AuSnSb (P3m1, trigonal) | PBEsol | bulk modulus B: 65 GPa
Hf2Zr4Ga3O3 (P1, triclinic) | PBEsol | bulk modulus B: 153 GPa
SrCO3 (Ama2, orthorhombic) | PBEsol | bulk modulus B: 46 GPa [observed: SrCO3 (strontianite (aragonite type), Pnma): bulk modulus = 59 GPa (single crystal, 298 K, adiabatic, aggregate from single-crystal stiffnesses, Brillouin spectroscopy)]
Al2S2Se (I4_1md, tetragonal) | HSE06 | bulk modulus B: 31 GPa
rutile-type WO2 | PBEsol | bulk modulus B: 313 GPa
ordered Zn2PI0.5Br0.5 (I-4, tetragonal) | PET-OMAD-S (machine-learned potential) | bulk modulus B: 44 GPa
TaV2N3 (P31m) | PBEsol | bulk modulus B: 250 GPa
Be2CdZnO4 (P3m1) | PBEsol | bulk modulus B: 146 GPa
KCu3SSe (P3m1) | PBEsol | bulk modulus B: 20 GPa
AgGaSiSe4 (I-4, tetragonal) | PBEsol | bulk modulus B: 38 GPa
HfAgZn2 (F-43m, cubic) | HSE12 | bulk modulus B: 111 GPa
Mg3SnSe4 (Cmmm, orthorhombic) | r2SCAN | bulk modulus B: 63 GPa
PdAlSn (F-43m, cubic) | PBEsol | bulk modulus B: 106 GPa
PbSn3Te4 (Cmmm, orthorhombic) | PBEsol | bulk modulus B: 46 GPa
TaTiN2 (Pmc2_1, orthorhombic) | PBEsol | bulk modulus B: 211 GPa
ordered Sn0.25Ge0.75Se0.25Te0.75 (Pm, monoclinic) | rVV10 | bulk modulus B: 24 GPa
Na6O2S (P-31m, trigonal) | PBEsol | bulk modulus B: 28 GPa
Hf3Si3N8 (R-3m, rhombohedral) | HISS+SOC | bulk modulus B: 269 GPa
GaGeP (P3m1) | HSE06 | bulk modulus B: 81 GPa
YHfSbO6 (P312, trigonal) | SevenNet-0+D3(BJ) (machine-learned potential) | bulk modulus B: 144 GPa
LaAu4 (I4/mmm, tetragonal) | PBEsol | bulk modulus B: 116 GPa
ordered Sr0.5Ca0.5NiC (Fmmm, orthorhombic) | PBEsol | bulk modulus B: 97 GPa
CoFeO3 (R3c) | SevenNet-0 (machine-learned potential) | bulk modulus B: 103 GPa
HfAu4Al (Cmmm, orthorhombic) | PBEsol | bulk modulus B: 169 GPa